Simulation summary

Within DFT-r2SCAN, the (01-18) surface of Li2Ac3Rh7 [R-3m] is found to have a workfunction of 3.0 eV. the RhPtGe (100) surface [Pnma] was studied in DFT-r2SCAN, where its workfunction equals 5.0 eV. Within DFT-r2SCAN, the LiLu$_2$Ir (111) surface [Fm$\bar{3}$m] is found to have a workfunction of 2.7 eV. Within DFT-r2SCAN, the LaRuGe (001) surface [P4/nmm] is found to have a workfunction of 2.2 eV. the KIr$_2$B$_2$H (001) surface [P4/mmm] was studied in DFT-r2SCAN, where its workfunction equals 0.8 eV. the PdTlPb (110) surface [F$\bar{4}$3m] was studied in r2SCAN+rVV10, where its workfunction equals 4.1 eV. Within DFT-PBE, the (0001) surface of Ni5S8 [R-3m] (no spin) is found to have a workfunction of 5.6 eV. the KRh$_2$Sb$_2$ (001) surface [I4/mmm] was studied in r2SCAN+rVV10, where its workfunction equals 1.4 eV. Within DFT-r2SCAN, the (001) surface of AcPt2Si2 [I4/mmm] is found to have a workfunction of 1.8 eV. Within r2SCAN+rVV10, the (010) surface of NbGeB [Cmcm] is found to have a workfunction of 4.5 eV. Within r2SCAN+rVV10, the LaRhSi$_2$ (111) surface [Cmcm] is found to have a workfunction of 4.0 eV. Within DFT-r2SCAN, the Ca$_2$LaPtGe$_2$ (101) surface [Pnma] is found to have a workfunction of 2.4 eV. the La$_3$Sb (221) surface [Pm$\bar{3}$m] was studied in DFT-PBE, where its workfunction equals 2.7 eV. Within DFT-r2SCAN, the Ta$_6$C$_2$N (10$\bar{1}$1) surface [P$\bar{3}$1m] is found to have a workfunction of 3.4 eV. the BaNi$_2$B$_2$C (112) surface [I4/mmm] (spin-restricted) was studied in DFT-r2SCAN, where its workfunction equals 3.0 eV. the SrRe$_2$P$_2$ (001) surface [I4/mmm] was studied in DFT-r2SCAN, where its workfunction equals 1.7 eV. Within DFT-r2SCAN, the CsTaNbS$_4$ (010) surface [Cmm2] is found to have a workfunction of 0.8 eV. Within DFT-r2SCAN, the (102) surface of Pt5SbP [P4/mmm] is found to have a workfunction of 4.9 eV. Within DFT-r2SCAN, TbFe₂Si₂(103) surface [I4/mmm] (nonmagnetic calculation) is found to have a workfunction of 4.1 eV. the Cu3Au-type Pt$_3$Cd (110) surface was studied in DFT-PBE, where its workfunction equals 4.8 eV. Within DFT-PBE, the LuZr$_3$ (111) surface [Pm$\bar{3}$m] is found to have a workfunction of 3.9 eV. the PtGe$_2$ (011) surface [Pnnm] was studied in DFT-PBE, where its workfunction equals 4.4 eV. Within r2SCAN+rVV10, the K$_2$PtPb (100) surface [Cmcm] is found to have a workfunction of 1.9 eV. the Sr$_2$Pd$_6$Tl (201) surface [C2/m] was studied in DFT-r2SCAN, where its workfunction equals 3.9 eV.